C₄MoSiW₂ [P3m1, #156], P3m1 atomic arrangement with 30% mixed pairs
functional: LAK
remark: doubtful: it includes the strain energy of another functional's geometry
energy relative to the P3m1 order with 20% unlike pairs: 3.566 meV/atom

AsGa₄NP₂ [P3m1, #156], P3m1 atomic arrangement with 30% mixed pairs
functional: PET-OMAD-S (machine-learned potential)
energy relative to the P3m1 order with 20% unlike pairs: -3.177 meV/atom

ordered Mg₀.₅Cd₀.₂₅Zn₀.₂₅S [P3m1, #156], P3m1 atomic arrangement with 40% mixed pairs
functional: HSE06
energy relative to the P3m1 order with 20% unlike pairs: 0.005 meV/atom

ordered In₀.₂₅Ga₀.₃₇₅Al₀.₃₇₅As [P3m1, #156], P3m1 atomic arrangement with 0% mixed pairs
functional: GFN1-xTB (tight binding)
energy relative to the P3m1 order with 20% unlike pairs: 9.571 meV/atom

C₄Si₂TiW [P3m1, #156], P3m1 atomic arrangement with 40% mixed pairs
functional: RPA@r2SCAN
energy relative to the P3m1 order with 20% unlike pairs: 74.24 meV/atom

ordered Mg₀.₂₅Cd₀.₅Hg₀.₂₅Te [P3m1, #156], P3m1 atomic arrangement with 40% mixed pairs
functional: BEEF-vdW
energy relative to the P3m1 order with 20% unlike pairs: -0.966 meV/atom

Ta2TiSi2C5 [P3m1], P3m1 order with 40% unlike pairs
functional: OFR2
remark: doubtful: it includes the strain energy of another functional's geometry
energy relative to the P3m1 order with 20% unlike pairs: 38.08 meV/atom

ordered Mg₀.₂Hg₀.₈S [P6₃mc, #186]
functional: optB88-vdW
remark: doubtful: it includes the strain energy of another functional's geometry
energy relative to the P3m1 order with 20% unlike pairs: 0.281 meV/atom